Computed values

molybdenum deposition on a Mo(110) substrate by thermal ALD with sequential CpMo(NO)(CO)2 and H2 exposures, doses: 10 Pa for 2 s then 100 Pa for 10 s, with 5 s purges
functional: a mean-field microkinetic model on rev-vdW-DF2 (worse than guessing on published processes)
remark: this model missed its lab check; the model has no sink for the precursor's carbon, so any that stays limits growth; no growth of Mo, with solid C favoured; that may be false, as this functional puts deposition too far uphill; not yet steady
net growth per cycle (GPC) of Mo at 400 °C: 0.026 atoms/nm²

MoF6/SiH2Cl2 thermal ALD of Mo3Si (MoF6 dosed first) on Si-terminated Mo3Si(110), doses: 10 Pa for 2 s then 100 Pa for 10 s, with 5 s purges
functional: a mean-field microkinetic model on RPBE//rev-vdW-DF2 (worse than guessing on published processes)
remark: this model missed its lab check; some by-products' volatility is assumed; saturation is unsure, as dense layers rebuild the surface; self-limited growth, off the film's composition; the amount may depend on the film's assumed reach
net growth per cycle (GPC) of Mo at 200 °C: 6.1 atoms/nm²
net growth per cycle (GPC) of Si at 200 °C: 12 atoms/nm²
net growth per cycle (GPC) of Mo at 300 °C: 7.2 atoms/nm²
net growth per cycle (GPC) of Si at 300 °C: 14 atoms/nm²
net growth per cycle (GPC) of Mo at 400 °C: 5.5 atoms/nm²
net growth per cycle (GPC) of Si at 400 °C: 11 atoms/nm²

thermal atomic layer deposition of MoSi2 on Si-terminated tetragonal MoSi2(112) using Mo((CH3)3CN)2(N(CH3)2)2 followed by SiH3N(CH3)2, doses: 10 Pa for 2 s then 100 Pa for 10 s, with 5 s purges
functional: a mean-field microkinetic model on optB88-vdW//rev-vdW-DF2 (worse than guessing on published processes)
remark: this model missed its lab check; growth from the precursor alone may be false; the model has no sink for the precursor's carbon, so any that stays limits growth; saturation is unsure, as dense layers rebuild the surface; no growth of MoSi2, with solid Si3N4 favoured; that may be false, as this functional puts deposition too far uphill
net growth per cycle (GPC) of Mo at 100 °C: 0.00 atoms/nm²
net growth per cycle (GPC) of Si at 100 °C: 0.00 atoms/nm²